Calculated properties

| compound | space group | system | method | remark | result |
|---|---|---|---|---|---|
| PtAl4Ga | P4/mmm | - | mBEEF | - | near-Fermi-level density of states (DOS, window half-width ≈ 0.2 eV) 0.254 states/eV per atom |
| ZnIr2V | P4/mmm, no. 123 | at p = 4 GPa | DFT (PBEsol) | - | near-Fermi-level density of states (DOS, window half-width ≈ 0.2 eV) 0.738 states/eV per atom; avg. Fermi velocity vF 5.128 10⁵ m/s |
| TaZr2SiC4 | P3m1, no. 156 | +3% equibiaxial strain in (11-20), other strain components zero | rev-vdW-DF2 | - | near-Fermi-level density of states (DOS, window half-width ≈ 0.2 eV) 0.416 states/eV per atom |
| HgMn4S2Te3 | R3m | - | DFT (PBEsol) | not the ground state | near-Fermi-level density of states (DOS, window half-width ≈ 0.2 eV) 0.528 states/eV per atom; spin polarization near EF -48.92 %; largest single-site spin moment (m_max) 4.321 μB |
| InRh2Zn | Fm-3m, no. 225 | at the lattice parameters of FeRh2In | hybrid DFT (HSE06) | - | near-Fermi-level density of states (DOS, window half-width ≈ 0.2 eV) 0.260 states/eV per atom; avg. Fermi velocity vF 8.509 10⁵ m/s |
| AuCo2Fe2Ti | Imm2, no. 44 | - | DFT (PBEsol) | doubtful | near-Fermi-level density of states (DOS, window half-width ≈ 0.2 eV) 0.800 states/eV per atom; spin polarization near EF -36.57 %; largest single-site spin moment (m_max) 2.130 μB |
| CuCaGeSi2 | I4mm, no. 107 | - | optB88-vdW | - | near-Fermi-level density of states (DOS, window half-width ≈ 0.2 eV) 0.220 states/eV per atom |
| Al3NiRu2 | P-3m1, no. 164 | (0001) in-plane biaxial strain of +3% | hybrid DFT (HSE06) | - | near-Fermi-level density of states (DOS, window half-width ≈ 0.2 eV) 0.188 states/eV per atom; total energy per atom referenced to zero strain 29.77 meV per atom; average in-plane stress (tensile positive) 12.03 GPa |
| Fe2Ag2SeTe3 | C2, no. 5 | - | mBEEF | not the ground state | near-Fermi-level density of states (DOS, window half-width ≈ 0.2 eV) 0.714 states/eV per atom; spin polarization near EF -8.42 %; largest single-site spin moment (m_max) 3.461 μB |
| GaTiSi | Cmcm, no. 63 | ε = +1.6% along [010], all other strain components zero | r²SCAN+SOC | - | near-Fermi-level density of states (DOS, window half-width ≈ 0.2 eV) 0.495 states/eV per atom; total energy per atom referenced to zero strain 2.114 meV per atom; uniaxial stress (tension positive) 2.824 GPa |
| GaCuPdBa | R3m, no. 160 | (0001) in-plane biaxial strain of -1.5% | rev-vdW-DF2 | - | near-Fermi-level density of states (DOS, window half-width ≈ 0.2 eV) 0.616 states/eV per atom; avg. Fermi velocity vF 5.243 10⁵ m/s; average in-plane stress (tensile positive) -2.083 GPa |
| AgPtMn | I4mm, no. 107 | - | hybrid DFT (HSE06) | - | near-Fermi-level density of states (DOS, window half-width ≈ 0.2 eV) 0.294 states/eV per atom; spin polarization near EF -7.32 %; largest single-site spin moment (m_max) 4.380 μB |
| ZrSSe | P-3m1, no. 164 | at the lattice parameters of PtSSe | rVV10 | - | near-Fermi-level density of states (DOS, window half-width ≈ 0.2 eV) 0.148 states/eV per atom |
| ZnRh2Sc2 | Immm, no. 71 | - | r²SCAN+rVV10 | - | near-Fermi-level density of states (DOS, window half-width ≈ 0.2 eV) 0.499 states/eV per atom |
| W2TiC2 | Immm, no. 71 | - | optB86b-vdW | - | near-Fermi-level density of states (DOS, window half-width ≈ 0.2 eV) 0.424 states/eV per atom |
| NbVAu8 | Cmmm | - | r²SCAN+D3(BJ) | - | near-Fermi-level density of states (DOS, window half-width ≈ 0.2 eV) 0.408 states/eV per atom; spin polarization near EF -20.73 %; largest single-site spin moment (m_max) 1.712 μB |
| SnInAu | F-43m, no. 216 | - | LDA (VWN) | - | near-Fermi-level density of states (DOS, window half-width ≈ 0.2 eV) 0.360 states/eV per atom; avg. Fermi velocity vF 10.56 10⁵ m/s |
| NiV5 | P2/m, no. 10 | - | DFT (PBEsol) | doubtful: it relaxed to a cell whose proportions differ from the given one's by over 8% | near-Fermi-level density of states (DOS, window half-width ≈ 0.2 eV) 1.217 states/eV per atom; shear modulus (VRH average) 61.18 GPa; Young's modulus (Voigt–Reuss–Hill average) 167.1 GPa; Poisson's ratio (Hill) 0.366; vL (polycrystal) 6.442 km/s; aggregate shear-wave velocity VS 2.964 km/s |
| Cu3Au-type Cu3Pt | - | ε = +3% along [110], all other strain components zero | WC | - | near-Fermi-level density of states (DOS, window half-width ≈ 0.2 eV) 0.471 states/eV per atom; avg. Fermi velocity vF 5.612 10⁵ m/s |
| Hf2NSe | R3m, no. 160 | - | AM05 | - | near-Fermi-level density of states (DOS, window half-width ≈ 0.2 eV) 0.529 states/eV per atom; avg. Fermi velocity vF 5.032 10⁵ m/s |
| InIr2Ge | P4/mmm, no. 123 | - | hybrid DFT (HSE06) | - | near-Fermi-level density of states (DOS, window half-width ≈ 0.2 eV) 0.199 states/eV per atom; avg. Fermi velocity vF 8.755 10⁵ m/s; shear modulus (VRH average) 49.28 GPa; Young's modulus (Voigt–Reuss–Hill average) 137.4 GPa; c11 409.0 GPa; c12 105.8 GPa |
| AuZnSr4 | P4/mmm, no. 123 | - | HISS | - | near-Fermi-level density of states (DOS, window half-width ≈ 0.2 eV) 1.166 states/eV per atom |
| Ru3As2 | P-3m1, no. 164 | at the lattice parameters of Ru3P2 | MS0 | - | near-Fermi-level density of states (DOS, window half-width ≈ 0.2 eV) 0.470 states/eV per atom |
| NbTi2Si2 | P4/mbm, no. 127 | +1.5% [110] uniaxial strain | DFT (PBEsol) | - | near-Fermi-level density of states (DOS, window half-width ≈ 0.2 eV) 0.464 states/eV per atom; total energy per atom referenced to zero strain 2.966 meV per atom; uniaxial stress (tension positive) 4.108 GPa |
| IrCaGe2 | R-3m, no. 166 | at the lattice parameters of SrIrGe2 | optB86b-vdW+U | - | near-Fermi-level density of states (DOS, window half-width ≈ 0.2 eV) 0.631 states/eV per atom; avg. Fermi velocity vF 4.078 10⁵ m/s |
| TiVMo2O6 | R3 | +3.6% biaxial strain in the (0001) plane, other dimensions held | r²SCAN+D3(BJ)-ATM | doubtful: the cells may be in different spin or electronic states, so their differences needn't come from the stated change | near-Fermi-level density of states (DOS, window half-width ≈ 0.2 eV) 0.278 states/eV per atom; spin polarization near EF 48.10 %; largest single-site spin moment (m_max) 1.596 μB; total energy per atom referenced to zero strain 86.11 meV per atom; average in-plane stress (tensile positive) 12.60 GPa |
| Cd2Sn2Se3Te | Pm, no. 6 | at the lattice parameters of Zn2Cd2Se3Te | MVS | - | near-Fermi-level density of states (DOS, window half-width ≈ 0.2 eV) 0.036 states/eV per atom |
| WVS4 | Amm2, no. 38 | - | DFT-LDA | - | near-Fermi-level density of states (DOS, window half-width ≈ 0.2 eV) 0.528 states/eV per atom; largest single-site spin moment (m_max) 0.000 μB |
| GaZn2La3 | P4/mmm, no. 123 | - | hybrid DFT (HSE06) | - | near-Fermi-level density of states (DOS, window half-width ≈ 0.2 eV) 0.905 states/eV per atom |
| VNb2CN2 | I4/mmm | on the lattice of TiNb2CN2 | hybrid DFT (HSE06) | - | near-Fermi-level density of states (DOS, window half-width ≈ 0.2 eV) 0.366 states/eV per atom |
| Pt3Ru5 | P-6m2, no. 187 | - | PBEsol+SOC | - | near-Fermi-level density of states (DOS, window half-width ≈ 0.2 eV) 1.090 states/eV per atom |
| Ga5ZnSc | P4/mmm, no. 123 | at the lattice parameters of YZnGa5 | hybrid DFT (HSE06) | - | near-Fermi-level density of states (DOS, window half-width ≈ 0.2 eV) 0.305 states/eV per atom |